DFT results

## RbSb in #14
r2SCAN+rVV10 results
D_calc: 4.14 g cm⁻³
E_hull (compound itself excluded from the hull): -43 meV atom⁻¹
cohesive energy of the solid: 2.37 eV per atom
experiment: RbSb (phase not stated): density = 4.08 g/cm³ (X-ray)

## CaNdAlO4 in #129
HSE results
D_calc: 5.54 g cm⁻³
E_hull (compound itself excluded from the hull): 12 meV atom⁻¹
experiment: CaNdAlO4 (K2NiF4 type, I4/mmm): density = 5.52 g/cm³

## Sc4Ti2C5 in C2/m
r²SCAN results
D_calc: 3.82 g cm⁻³
E_hull (compound itself excluded from the hull): 66 meV atom⁻¹
cohesive energy of the solid: 6.48 eV per atom
electronic DOS g(EF): 0.11 per eV per atom

## CO2-I
r2SCAN+rVV10 results
D_calc: 1.81 g cm⁻³
E_hull (compound itself excluded from the hull): -217 meV atom⁻¹
cohesive energy of the solid: 5.85 eV per atom
experiment: density = 1582 kg/m³, or 1.582 g/cm³ (solid, 183 K)

## TiSi2 in #141
r²SCAN results
D_calc: 4.07 g cm⁻³
E_hull (compound itself excluded from the hull): -16 meV atom⁻¹
cohesive energy of the solid: 5.22 eV per atom
electronic DOS g(EF): 0.28 per eV per atom
experiment: TiSi2 (Fddd): density = 4.043 g/cm³

## ZrAlCN in P3m1
r²SCAN results
D_calc: 4.88 g cm⁻³
E_hull (compound itself excluded from the hull): 257 meV atom⁻¹
cohesive energy of the solid: 6.48 eV per atom

## Bi12AuGa11O48 in #12
HSE results
D_calc: 8.30 g cm⁻³
E_hull (compound itself excluded from the hull): 145 meV atom⁻¹

## Si41C39 in #81
r²SCAN results
D_calc: 3.19 g cm⁻³
E_hull (compound itself excluded from the hull): 44 meV atom⁻¹
cohesive energy of the solid: 6.35 eV per atom

## Au3AlO2 in R-3m
r²SCAN results
D_calc: 13.56 g cm⁻³
cohesive energy of the solid: 4.61 eV per atom
electronic DOS g(EF): 0.164 per eV per atom

## CsSc2O2N in #164
r2SCAN+rVV10 results
D_calc: 5.21 g cm⁻³
E_hull (compound itself excluded from the hull): 69 meV atom⁻¹
cohesive energy of the solid: 5.94 eV per atom

## Ni3Pd7 in #12
r²SCAN results
D_calc: 11.00 g cm⁻³
cohesive energy of the solid: 4.25 eV per atom

## Sn3Ta7O20 in C2/c
r²SCAN results
D_calc: 8.34 g cm⁻³
E_hull (compound itself excluded from the hull): 37 meV atom⁻¹
cohesive energy of the solid: 6.82 eV per atom
electronic DOS g(EF): 0.17 per eV per atom

## YZrAsS in #160
GGA-PBEsol results
D_calc: 5.92 g cm⁻³
E_hull (compound itself excluded from the hull): 77 meV atom⁻¹
electronic DOS g(EF): 0.03 per eV per atom

## HfZrC in Imma
r²SCAN results
D_calc: 9.20 g cm⁻³
E_hull (compound itself excluded from the hull): 11 meV atom⁻¹
cohesive energy of the solid: 7.31 eV per atom
electronic DOS g(EF): 0.31 per eV per atom

## CsY10O10 in #139
r2SCAN+rVV10 results
D_calc: 3.97 g cm⁻³
E_hull (compound itself excluded from the hull): 74 meV atom⁻¹
cohesive energy of the solid: 6.50 eV per atom
electronic DOS g(EF): 0.33 per eV per atom

## PtSeO3 in #12
r2SCAN+rVV10 results
D_calc: 7.58 g cm⁻³
E_hull (compound itself excluded from the hull): 145 meV atom⁻¹
cohesive energy of the solid: 4.03 eV per atom

## Cu2Te in #164
LDA results
D_calc: 8.07 g cm⁻³
E_hull (compound itself excluded from the hull): 35 meV atom⁻¹
electronic DOS g(EF): 0.27 per eV per atom
experiment: Cu2Te (phase not stated): density = 7.27 g/cm³

## Bi3Ni2CoO8 in Pmc21
r2SCAN+U results
D_calc: 8.36 g cm⁻³
E_hull (compound itself excluded from the hull): 80 meV atom⁻¹

## Nb2Mo3Ni7P11S2 in #156
r²SCAN results
D_calc: 6.09 g cm⁻³
E_hull (compound itself excluded from the hull): 31 meV atom⁻¹
cohesive energy of the solid: 4.89 eV per atom
electronic DOS g(EF): 0.29 per eV per atom

## Co7IrPt24 in #221
r²SCAN results
D_calc: 18.84 g cm⁻³
E_hull (compound itself excluded from the hull): 12 meV atom⁻¹
cohesive energy of the solid: 5.62 eV per atom
electronic DOS g(EF): 0.84 per eV per atom

## CsScTa2S6 in #193
r²SCAN results
D_calc: 4.37 g cm⁻³
E_hull (compound itself excluded from the hull): 77 meV atom⁻¹
cohesive energy of the solid: 5.35 eV per atom
electronic DOS g(EF): 0.49 per eV per atom

## Fe2WAl in #225
r²SCAN results
D_calc: 10.50 g cm⁻³
E_hull (compound itself excluded from the hull): 64 meV atom⁻¹
cohesive energy of the solid: 5.33 eV per atom
electronic DOS g(EF): 0.36 per eV per atom

## Ca6Fe5Ge5O24 in I41/a
r2SCAN+U results
D_calc: 4.47 g cm⁻³
E_hull (compound itself excluded from the hull): 9 meV atom⁻¹

## BaPt5 in #191
r²SCAN results
D_calc: 15.90 g cm⁻³
E_hull (compound itself excluded from the hull): -90 meV atom⁻¹
cohesive energy of the solid: 5.64 eV per atom
electronic DOS g(EF): 0.50 per eV per atom
experiment: density = 16.21 g/cm³ (CaCu5 type, X-ray density, X-ray powder diffraction)